First-principles data

Cd1 Pd5 Se1 [P4/mmm], r2SCAN structure
functional: r²SCAN with spin–orbit coupling
areal ballistic conductance for transport normal to the (001) plane: 0.287 ×10¹⁵ S/m²
areal ballistic conductance for transport normal to the (100) plane: 0.288 ×10¹⁵ S/m²
areal ballistic conductance for transport normal to the (110) plane: 0.292 ×10¹⁵ S/m²
areal ballistic conductance for transport normal to the (101) plane: 0.306 ×10¹⁵ S/m²
areal ballistic conductance for transport normal to the (111) plane: 0.297 ×10¹⁵ S/m²